Calculated properties

We ran GGA-PBEsol on L12 LiAu3(1 1 1) surface (6.9 Å thick) and found that its work function φ is 4.74 eV.

We ran revPBE on Ga8AuSb in C2 and found that its DOS near E_F (about ±0.4 eV) is 0.398 states/eV per atom.

When the (001) surface of ZrTiO4 in P21212 (11.4 Å film) is calculated with PBE+U, the IP is 4.70 eV.

We ran PBE+D3(BJ) on an isolated sheet of InS in P63/mmc (number of layers: 3) and found that its electron affinity χ is 4.77 eV.

When Al5Mg(0 1 0) surface in C2/m (8.8 Å thick) is calculated with PBE+D3 (remark: doubtful: it includes the strain energy of another functional's geometry), the surface energy γ is 1.17 J m⁻².

When a neutral Te vacancy (site 7 of 7) in ScGeBi3Te7 in P3m1 (36-atom host supercell, chemical potentials taken from the elemental phases) is calculated with LDA (remark: doubtful: it includes the strain energy of another functional's geometry), the ΔE_f is 3.22 eV.

We ran revPBE+D3(BJ) on RbBSe3(0 1 0) surface in P21/c (18.4 Å thick) and found that its electron affinity χ is 1.98 eV.

We ran GGA-PBEsol on fcc Pb and found that its DOS near E_F (about ±0.2 eV) is 0.491 states/eV per atom and its average v_F is 14.29 10⁵ m/s.

When Mo5Ti2 in Fmmm is calculated with MACE-MPA-0 (machine-learned potential), the formation energy from the elements is -0.07 eV/atom.

We ran RPBE on Mn3CdTe4(10-10) surface in P-3m1 (7.3 Å thick) (remark: not the ground state) and found that its work function φ is 4.55 eV.

We ran MACE-MPA-0 (machine-learned potential) on NbTaSc2O8 in C2 and found that its shear sound speed (polycrystalline) is 2.723 km/s and its Θ_D (elastic) is 405.5 K.

When the (100) surface of B11 TiAg in P4/nmm (4.3 Å film) is calculated with r²SCAN (remark: doubtful: it includes the strain energy of another functional's geometry), the surface energy γ is 1.84 J m⁻².

When a neutral H vacancy (site 1 of 3) in H5As3O10 in P-1 (36-atom cell) is calculated with r2SCAN+D3(BJ), the average outward movement of the atoms coordinating the defect site is 0.075 Å and the largest host-atom relaxation distance is 0.308 Å.

We ran GGA-PBE on the (110) surface of zinc-blende GaAs in F-43m (10.2 Å film) and found that its mean nearest-neighbour (NN) spacing is 2.474 Å, its film thickness (nucleus to nucleus) is 8.605 Å and its closest atom–atom distance is 2.455 Å.

When AcN in P63mc is calculated with r²SCAN, the theoretical E_g (direct) is 0.996 eV.

When C49 TiSi2(0 0 1) surface in Cmcm (3.6 Å thick) is calculated with GGA-PBEsol (remark: doubtful: it includes the strain energy of another functional's geometry), the surface energy γ is 1.95 J m⁻².

We ran LDA on ZrCo2Si2(1 0 0) surface in I4/mmm (5.6 Å thick) (remark: doubtful: it includes the strain energy of another functional's geometry) and found that its surface energy γ is 3.02 J m⁻².

We ran r²SCAN on Ru2CrLi(1 1 0) surface in Fm-3m (10.3 Å thick) (remark: doubtful: it includes the strain energy of another functional's geometry) and found that its surface energy γ is 2.33 J m⁻².

We ran RPBE on a (11-20)-oriented film of GeTe (~10 Å thick) and found that its electron affinity χ is 4.06 eV.

When a neutral B interstitial in Rh5PtB6 in R32 (24-atom cell, from the pure elements) is calculated with r²SCAN (remark: doubtful: it includes the strain energy of another functional's geometry), the ΔE_f is 3.33 eV.

When RuWP2(0 1 0) surface in Pmn21 (5.8 Å thick) is calculated with GGA-PBEsol, the DOS near E_F (about ±0.2 eV) is 0.530 states/eV per atom.

When Ag2S(0 1 0) surface in Cmcm (3.7 Å thick) is calculated with GGA-PBE, the mean nearest-neighbour (NN) spacing is 2.397 Å, the film thickness (nucleus to nucleus) is 2.680 Å and the closest atom–atom distance is 2.396 Å.

We ran HSE on ordered In0.4Al0.6P(1 0 0) surface in Imm2 (4.0 Å thick) and found that its IP is 6.31 eV.

When GaIn5As6 in Cm is calculated with GGA-PBE, the unit-cell edge length a is 7.485 Å, the unit cell dimension b is 12.97 Å, the lattice constant c is 7.488 Å, the ρ_calc is 5.298 g/cm³, the mean nearest-neighbour (NN) spacing is 2.599 Å and the β (conventional cell) is 109.4 deg.